First-principles data

Calculations on the Pd-In compound PdIn2 in P4/nmm with vdW-DF-C09 yield an electronic density of states near the Fermi level (within about 0.2 eV) of 0.276 states/eV per atom.
With GGA-PBEsol, we obtain for the potassium gallium hydride K2GaH5 in P4/mmm a CBM effective mass of 0.40 mₑ.